Simulation summary

Compound  System  Method  Remark  Formation energy (against CH4(g) and H2(g)) [eV]  Change in adsorption energy from the clean surface (positive if weaker) [eV]
C adatom on Ru(0001) precovered with 5.9 CO per nm²  periodic surface cell of 1.02 square nanometres  rev-vdW-DF2  this method missed its lab check on clean surfaces  1.24  0.14